DFT results

ωB97M-V//PBE0-D3(BJ) run on gas-phase reaction TiH(OtBu)3 → Ti(OtBu)2 + tBuOH (remark: not checked against measurements; the saddle lies below the separated products; the program warned about an electronic state; the products need a change of spin) finished: ΔH^‡(298 K), single step = 232.2 kJ mol⁻¹, one-step activation free energy at 298 K and 1 bar = 226 kJ mol⁻¹, one-step activation free energy at 500 K and 1 bar = 221 kJ mol⁻¹, one-step activation free energy at 700 K and 1 bar = 218 kJ mol⁻¹
r2SCAN+rVV10 run on SiCl4 on p(2×2)-O/Pt(111), 0.25 ML O in fcc hollows, molecular adsorption, coverage 0.94 nm⁻² (remark: not checked against measurements; partly dissociated, with a bond stretched by over 18%; at best metastable, as a reacted form is lower in r2SCAN+rVV10; a bond of the surface opens) finished: adsorption energy (negative if bound) = -0.70 eV
RPBE//rev-vdW-DF2 run on the reaction CH2CCHC* + O* → CHCCHC* + OH* on Rh(111) (remark: not checked against measurements) finished: surface reaction energy ΔE, each adsorbate in its own cell = 0.40 eV
a collision-limit estimate on PBE0-D3(BJ) run on gas-phase reaction SnMe2(OMe)2 → SnMe(OMe)2 + Me (remark: not checked against measurements) finished: log₁₀ of the upper-bound high-pressure-limit rate coefficient in s⁻¹ at 200 °C = -11.6, log₁₀ of the upper-bound high-pressure-limit rate coefficient in s⁻¹ at 300 °C = -6.3, log₁₀ of the upper-bound high-pressure-limit rate coefficient in s⁻¹ at 400 °C = -2.6
ωB97M-V//ωB97X-D3(BJ) run on gaseous WHF3, name: trifluorohydridotungsten (remark: the singlet is spin-contaminated, so the true gap is probably about twice this) finished: relative electronic energy of the singlet (triplet = 0) = 0.37 eV
HSE06 run on the (210) twin boundary in monoclinic ZrO2 (remark: not checked against measurements) finished: grain boundary energy = 1.692 J/m2
transition-state theory on r2SCAN+rVV10 run on organosilicate glass (SiCOH) with CH2 as a quarter of its bridges (modelled as Si32C16O48H32), one N2 molecule, at one cell's bottleneck, in a ring of 7 Si, 1 C and 6 O atoms, centred 1.53 Å from the nearest atom of the undisturbed glass, closest contact N to H 2.38 Å (remark: not checked against measurements; the glass is a bond-switching model; the top is approximate, as no saddle converged; uncertain by an order of magnitude or more; a real film may be far more permeable) finished: decimal logarithm of the permeability P (mol m⁻¹ s⁻¹ Pa⁻¹) of that simulation cell in the dilute-gas limit at 25 °C = -31.5, decimal logarithm of the permeability P (mol m⁻¹ s⁻¹ Pa⁻¹) of that simulation cell in the dilute-gas limit at 200 °C = -25.5, decimal logarithm of the permeability P (mol m⁻¹ s⁻¹ Pa⁻¹) of that simulation cell in the dilute-gas limit at 400 °C = -22.3
r2SCAN run on Ga2O3 with an amorphous structure, H atom (neighbours Ga at 1.59 Å (which has 4 O), Ga at 2.12 Å (4 O), Ga at 2.14 Å (5 O); nearest O at 2.49 and 2.56 Å) at an O vacancy holding one H (charge 0; as H on metal; the missing O was bonded to 3 Ga; nearest metals Ga at 1.7 Å, Ga at 1.9 Å, Ga at 2.1 Å, Ga at 2.8 Å and Ga at 3.1 Å) (remark: a learned potential made the glass; this form is never the stable one in HSE06) finished: spin-up minus spin-down s-electron count in the atomic PAW sphere = 0.012 electrons
r2SCAN-D4/SMD//B3LYP-D4 with no outer waters run on aqueous conversion of [Cu(C2H7NO)(H2O)2]⁺ (T-shaped, singlet, ligand bound by 1 amine N, protonated at alcohol O) to [Cu(C2H7NO)(H2O)]⁺ (T-shaped, singlet, ligand bound by 1 alcohol OH and 1 amine N, protonated at coordinated alcohol O), balanced by liquid water; ligand, in any protonation state: ethanolamine (remark: not checked against measurements) finished: standard ΔG at 25 °C = -8.0 kJ mol⁻¹
PBEsol on rescaled r2SCAN geometries run on cubic RuAl (space group Pm-3m, No. 221), C at an interstitial site, energetically preferred site, C with 2 Al and 4 Ru neighbors, CH4 as the C source, H2 released (remark: not checked against measurements) finished: heat of solution without zero-point correction = 2.51 eV, solution energy E_sol with r²SCAN ZPE = 1.98 eV
a collision-limit estimate on r2SCAN-D4//PBE0-D3(BJ) run on gas-phase reaction VCl3(SMe) → VCl3 + SMe (remark: not checked against measurements) finished: log₁₀ of the upper-bound high-pressure-limit rate coefficient in s⁻¹ at 200 °C = -9.4, log₁₀ of the upper-bound high-pressure-limit rate coefficient in s⁻¹ at 300 °C = -4.6, log₁₀ of the upper-bound high-pressure-limit rate coefficient in s⁻¹ at 400 °C = -1.1
ωB97X-D3(BJ) run on gaseous Si(NH2)⁺, singlet, cation of: amidosilicon finished: zero-point vibrational energy = 0.672 eV
r2SCAN run on amorphous InGaZnO4 with a low mass density of 5.24 g cm⁻³, O atom (neighbours Ga at 1.80 Å (which has 4 O), Zn at 1.92 Å (4 O), In at 2.16 Å (5 O); 3.18 Å from the defect) at an O vacancy holding one H (charge +1; as H on metal; the missing O was bonded to 2 In, 1 Ga and 1 Zn; nearest metals Ga at 1.8 Å, Zn at 2.0 Å, In at 2.5 Å, In at 3.1 Å and In at 3.7 Å) (remark: not checked against measurements; a learned potential made the glass; without the cell's charged background, about 0.2 eV higher per unit of positive charge; with the core hole its sign may differ) finished: initial-state chemical shift of the O 1s binding energy from its mean in the defect-free film = -0.81 eV, initial-state ΔBE(O 1s) vs. the same atom without the defect = -0.63 eV
r2SCAN+rVV10 run on hydroxylated monoclinic HfO2(-111) slab carrying 2.3 bridging and 2.3 terminal OH groups per square nanometer, band of the symmetric C-H stretch of CH2 bonded to C and Zn (one mode per cell) at the reacting site after the step O-H* + ZnEt2 → O-ZnEt* + C2H6, cell covering 1.3 square nanometres (remark: such values missed their lab check in r2SCAN+rVV10; the product may have lower forms) finished: ν̃_harm = 3010 1/cm, anharmonic wavenumber ν̃_anh (Morse approximation) = 2877 1/cm, harmonic wavenumber after deuteration (H → D) = 2189 1/cm
r2SCAN on r2SCAN+rVV10 geometries run on bare Ru(0001), intact adsorbed ZrCl4, coverage 0.99 per nm² finished: work function (WF) of the surface with the adsorbed species = 4.62 eV
HSE06 on r2SCAN geometries run on amorphous indium-zinc oxide (1:3 In:Zn), Zn atom (bonded to 5 O at 2.00 to 2.17 Å), pristine, quenched model 3 (remark: such values missed their lab check; a learned potential made the glass) finished: electric quadrupole interaction constant C_Q(⁶⁷Zn) = -4.0 MHz